Computed values

* TaC in Fm-3m, dissolved Y, rich limits set by the pure elements or spontaneous vacancies, ignoring other compounds: PBEsol on r2SCAN geometries (remark: the same calculation in r2SCAN missed its lab check) Ta-rich equilibrium activation enthalpy of diffusion via V_Ta, with its most stable site as the zero of energy 8.93 eV, activation energy for Ta-vacancy-mediated diffusion at equilibrium under C-rich conditions, referenced to the most stable site 8.50 eV
* hexagonal TaN (tantalum nitride) in P-62m, no. 189, scandium impurity atoms dissolved, rich limits set by the pure elements or spontaneous vacancies, ignoring other compounds: r2SCAN (remark: this method missed its lab check; may not be converged with the cell's size; this route is in doubt) Ta-rich equilibrium activation enthalpy of diffusion via V_Ta, with its most stable site as the zero of energy 7.03 eV, activation energy for Ta-vacancy-mediated diffusion at equilibrium under N-rich conditions, referenced to the most stable site 4.33 eV